Simulation summary

When the band of the antisymmetric C-H stretch of CH3 bonded to N (the lower in wavenumber of 2 such; 5 modes per cell) at the reacting site after the step La-O-H* + Hf(NMe2)4 → La-O-Hf(NMe2)3* + HNMe2 (earlier: LaCp3 binds at O-H and loses Cp as CpH, then H2O replaces the grafted group's Cp with OH, releasing CpH (twice)) on α-cristobalite SiO$_{2}$(101) with a single-silanol density of 4.9 nm⁻² (1.6 nm² surface cell) is calculated with rev-vdW-DF2 (remark: not checked against measurements; other bonds also changed, which the equation doesn't show; the product may have lower forms), the infrared intensity (per cell, field normal to the surface) is 61 km/mol.